DFT results

- KNaMg2P2 (P4mm): DFT-r2SCAN a-axis lattice constant 4.381 Å, c-axis length 7.285 Å, ρ 2.050 g/cm3, average nearest-neighbor distance 2.817 Å, Mg–neighbour distance averaged over the 4 closest atoms 2.612 Å
- NbTiMoS6 (P3m1): r2SCAN+D3(BJ) (remark: without LO-TO splitting) highest Γ-point phonon frequency 446 cm-1
- ScGe2SbS5 (Cm): DFT-HSE06 cell volume per atom 23.7 Å^3/atom
- Sr2Ni3 (Immm): PET-OMat-S (machine-learned potential) (remark: without LO-TO splitting) highest Γ-point phonon frequency 223 cm-1